[MACE-MPA-0 (machine-learned potential)] MgSb2O6 (space group Cmmm): elastic Debye temperature = 559.3 K
[LDA] Mg3S2Te (space group P3m1): elastic Debye temperature = 265.8 K
[PBEsol] 2H-GaAs: elastic Debye temperature = 330.1 K; vs observed: GaAs (zinc blende, F-43m): Debye temperature = 360 K (calorimetric)
[GFN1-xTB (tight binding)] GeSi4 (space group C2/m): elastic Debye temperature = 470.5 K
[PET-OMAD-S (machine-learned potential)] Ga7BP8 (space group Pm): elastic Debye temperature = 445.8 K
[LDA] ZnGeAs2 (space group P-4m2): elastic Debye temperature = 312.0 K; vs observed: ZnGeAs2 (I-42d): Debye temperature = 263 K (from elastic constants)
[PBEsol] Al2PSb (space group P-4m2): elastic Debye temperature = 364.4 K
[PBEsol] MgCd2ZnTe4 (space group P3m1): elastic Debye temperature = 171.8 K
[PBEsol] δ-WN (space group P-6m2): elastic Debye temperature = 519.8 K
[r2SCAN+rVV10] YIn2AlN4 (space group P2/m): elastic Debye temperature = 566.9 K
[PBE] Ga2AlN3 (space group I-4m2): elastic Debye temperature = 677.8 K
[optB88-vdW] GeSnSSe (space group R3m): elastic Debye temperature = 231.2 K